Calculated properties

At the MS-PBEl level, ZrAgSn (P63mc) shows an E_form of -0.40 eV atom⁻¹. At the HSE06 level, CaO2 (Pna21) shows a computed smallest direct gap of 5.851 eV. According to LDA, RbLiZrF6 (P312) (on the lattice of CsLiZrF6) has a mean clamped-ion dielectric constant of 1.954, a n_avg (long-wavelength limit, mean over directions) of 1.398 and a birefringence Δn (ne − no) of -0.021. According to MACE-MPA-0 (machine-learned potential), Sc4Sb3S (Cmmm) has an E_form of -1.12 eV atom⁻¹.